| Formula | System | Method | Remark | E_ads before reaction (negative = bound) [eV] | Reaction energy after desorption of the gaseous product, relative to the separated reactants [eV] | Energy of the separated products relative to the separated reactants, at the best site found [eV] | Energy of the adsorbed products relative to the separated reactants, before desorption [eV] | Desorption energy of the gaseous product [eV] |
|---|---|---|---|---|---|---|---|---|
| low-cristobalite SiO2(101) with 4.9 single silanol groups per square nanometre | reaction O-Cu(acac)* + N2H4 → O-Cu(NHNH2)* + Hacac (co-reactant's ligand exchange; following O-H* + Cu(acac)2 → O-Cu(acac)* + Hacac; the grafted Cu is bonded to one O of the surface), surface cell area 1.63 nm² | r²SCAN+rVV10 | not checked against measurements | -1.44 | 0.42 | 0.33 | 0.10 | 0.32 |